## Ni9AlSn2 (P4/mmm)
r2SCAN results
magnetic moment per atom: 0.00 μB/atom

## Zr10NiSnSb4 (I422)
r2SCAN results
magnetic moment per atom: 0.00 μB/atom

## KCr(CO3)2 (R-3)
r2SCAN+U results
magnetic moment per atom: 0.30 μB/atom

## AgMnSnTe3 (P21/m)
r2SCAN+rVV10 results
magnetic moment per atom: 0.67 μB/atom